Crystal; Space group; System; experiment; Theory; Result
Al2SiTe; I-42d; -; -; an independent-particle absorption spectrum (r2SCAN, shifted to HSE06's gap); "calculated optical absorption edge minus bandgap 0.98 eV; birefringence at 589 nm 0.005; index of refraction at 589 nm 3.48"
Sb2TeSe2; R3m; -; -; an independent-particle absorption spectrum (r2SCAN, shifted to HSE06's gap); "calculated optical absorption edge minus bandgap 0.02 eV; birefringence at 589 nm 2.354; index of refraction at 589 nm 5.31"
Bi2Te4O11; C2/c; gap: HSE06, wavelength: 589, thickness: 500; Bi2Te4O11 (chekhovichite, P21): refractive index = 2.45 (at 589 nm, least principal value); an independent-particle absorption spectrum (r2SCAN, shifted to HSE06's gap); "calculated optical absorption edge minus bandgap 0.16 eV; index of refraction at 589 nm 2.23; birefringence at 589 nm 0.237"
RbMo3Br7; Cc; -; -; r2SCAN+U+rVV10; calculated optical absorption edge minus bandgap 0.00 eV